DFT results

## Rb2PBr5 (space group #107)
mBEEF results
direction-averaged hole mass m_h (harmonic mean): 1.914 m_e

## Y2FeGa6 (space group #225)
HSE06 results
electronic density of states near the Fermi level (within about 0.2 eV): 0.250 states/eV per atom
spin polarization near the Fermi level: -8.24 %
highest spin moment of any atom: 2.720 μB